Calculated properties

compound & space group & system & theory & surface energy [J/m^2] \\
\hline
ThAl₃(30-31) & P6₃/mmc, #194 & - & DFT (r2SCAN) & 1.30 \\
Zr₅Cu₆(131) & Cmmm, #65 & - & DFT (r2SCAN) & 1.62 \\
Na₂ZnPtO₄(111) & P2/m, #10 & - & DFT (r2SCAN) & 1.01 \\
Ir₅In₂Sn₅(101) & I4mm, #107 & - & DFT (r2SCAN) & 1.31 \\
InS(0001) & P3m1, #156 & - & r²SCAN+rVV10 & 0.08 \\
Ti₆CN₂(211) & P4₂/mnm, #136 & - & DFT (r2SCAN) & 2.75 \\
Sm₂Mo₂C₃(10-1) & C2/m, #12 & - & DFT (r2SCAN) & 1.82 \\
rhombohedral LaGaO3 & R-3c & (11-20) surface & DFT (r2SCAN) & 1.19 \\